formula  space group  system  functional  shortest B-Si distance [Å]  shortest B-W distance [Å]  distance of B from the nearest ideal Si site (a vacated one) [Å]  length of B's hop [Å]
tungsten disilicide  I4/mmm  B_i diffusion, at the highest saddle for diffusion in three dimensions, B next to 2 Si and 2 W, host Si displaced off the lattice sites  r2SCAN meta-GGA  1.79  2.08  0.95  2.39